HSE06 run on Ag2GeHgS4 [I-42m], (001) biaxial strain, ε = -2% finished: perpendicular strain ε_⊥ along the (001) normal = 2.568 %
r2SCAN run on CdS3Zn2 [I-4m2], (001) biaxial strain, ε = -1.5% finished: perpendicular strain ε_⊥ along the (001) normal = 1.870 %
r2SCAN run on D022 Pd3Ta [I4/mmm], (001) biaxial strain, ε = -1.5% finished: perpendicular strain ε_⊥ along the (001) normal = 1.555 %
r2SCAN run on GeSi4Sn [I-4m2], (001) biaxial strain, ε = -0.75% finished: perpendicular strain ε_⊥ along the (001) normal = 0.560 %
r2SCAN run on CdTe4Zn3 [P-4m2], (001) biaxial strain, ε = +1.6% finished: perpendicular strain ε_⊥ along the (001) normal = -1.842 %
r2SCAN run on Al4GaN2P3 [I-4m2], (001) biaxial strain, ε = -1.2% finished: perpendicular strain ε_⊥ along the (001) normal = 1.422 %
HSE06 run on CuInO3SSr2 [P4/nmm], (001) biaxial strain, ε = -0.8% finished: perpendicular strain ε_⊥ along the (001) normal = 0.793 %
r2SCAN run on MgO3Zn2 [I-4m2], (001) biaxial strain, ε = +2% finished: perpendicular strain ε_⊥ along the (001) normal = -3.317 %